DFT results

Crystal & Symmetry & Case & Functional & Result \\
\hline
NiRh2Sc & P4/mmm & at the lattice parameters of ScRh2Pt & DFT (LDA) & density of states N(E) averaged over approximately EF ± 0.2 eV 1.199 states/eV per atom; Fermi-surface average of vF 3.084 10⁵ m/s; maximum site-projected spin moment 0.000 μB \\
BaSrAg2P2 & P-3m1 & - & r2SCAN+D4+SOC & average volume per atom 24.4 Å3/atom \\